DFT results

WC predicts that RbH4VO2F4 (C2/c) has a calculated widest gap near the Fermi level of 3.768 eV and a calculated gap between filled and empty levels of 0.308 eV. r²SCAN+D3(BJ) predicts that Sc₆Zn₅Si (Cmmm, #65) has a volume of 17.9 Å³ per atom. TM gives NdSBr (P2₁/c, #14) a magnetic moment of 1.00 μB per atom. DFT-HSE06 predicts that neutral antisite cadmium on the tellurium sublattice (CdTe) (next to 6 Pb) in Pb₂CdSeTe₂ (P3m1, #156) (pure-element reservoirs, 24-atom supercell) (remark: doubtful: it includes the strain energy of another functional's geometry) has a formation energy of 2.44 eV. GAM gives the (100) surface of FeSO4 (Pmn21) (5.9 Å film) (remark: not the ground state; doubtful: it includes the strain energy of another functional's geometry) a surface energy of 0.32 J/m². DFT-HSE06 predicts that the ZrMoSi (100) surface (Pnma, #62) (13.9 Å thin film) has a work function of 2.91 eV. DFT-PBEsol predicts that Mn₃Fe₄Co₂Ni (Pmmm, #47) (remark: doubtful) has a formation energy of 0.01 eV per atom. DFT-r2SCAN predicts that the CoNiGe₂ (010) surface (Pmn2₁, #31) (15.9 Å thin film) has a surface energy of 2.40 J/m².